DFT results

We ran HSE on a sheet of In2SiS3 [P-1] (3 layers) and found that its theoretical smallest direct gap is 2.470 eV and its direction-averaged hole mass mh (harmonic mean) is 2.106 m_e.
When a (010) slab of O3 Ti1 Zn1 [Cmc21, #36] (6.8 Å film) is calculated with r²SCAN, the theoretical smallest direct gap is 2.629 eV. Experimentally, bulk O3 Ti1 Zn1 (R-3) has a band gap of 3.1 eV.